Computed values

With PET-MAD-S 1.6 (machine-learned potential), we obtain for InCu in #194 a frequency of the lowest Γ-point optical mode (negative values denote imaginary frequencies) of 99.43 cm^-1.
Calculations on La2AgZn3 in #8 with DFT-r2SCAN yield an atomic volume of 22.8 A^3/atom.
With DFT-PBEsol, we obtain for AuSn2 in #58 (remark: without LO-TO splitting) a top zone-centre optical mode of 173 cm^-1.
Calculations on Pd6CuAu2Zn3 in #65 (at 20 GPa) with DFT-PBEsol yield an atomic volume of 13.1 A^3/atom.